| Formula | System | Functional | Remark | Lower limit of log10 of the uptake rate on TiN(100) over that on Si3N4 at 150 °C | Lower limit of log10 of the uptake rate on TiN(100) over that on Si3N4 at 250 °C | Lower limit of log10 of the uptake rate on TiN(100) over that on Si3N4 at 350 °C | Upper end of the estimated range of log10 of the TiN(100)-to-Si3N4 uptake rate ratio at 150 °C | Upper end of the estimated range of log10 of the TiN(100)-to-Si3N4 uptake rate ratio at 250 °C | Upper end of the estimated range of log10 of the TiN(100)-to-Si3N4 uptake rate ratio at 350 °C |
|---|---|---|---|---|---|---|---|---|---|
| bare (100)-oriented TiN relative to amorphous Si3N4 with surface group densities of 4.3 nm⁻² for NH2 and 4.3 nm⁻² for NH | initial uptake of tricarbonyl(2,3-dimethylbutadiene)ruthenium after the inhibitor butanal (100 Pa; a layer with a one-molecule gap in each cell wherever it stays), p_precursor = 10 Pa | transition-state theory on rev-vdW-DF2//r²SCAN+rVV10 (no better than guessing on published processes) | this method missed its lab check on sticking probabilities; first steps on ideal surfaces, not a film's selectivity; one patch of a glass that a learned potential made; the limits are for a further step that takes 1 s or no time; the slab has a lower form; this approach missed its lab check on selectivity; uptake on TiN(100) is rough | -21.3 | -20.3 | -19.6 | -11.2 | -9.5 | -8.4 |